Calculated properties

Compound; Case; Functional; Remark; Bond length Cl-Al (to the surface) [Å]; Height above the adsorbate-free surface's top heavy atom [Å]
bare Al(111); Cl atom (bonded to Al of the surface) of reacted SiHCl3 (split into Cl2HSi (on Al) and Cl (on Al)), coverage 0.91 per nm²; r²SCAN+rVV10; other products may be lower; 2.20; 2.6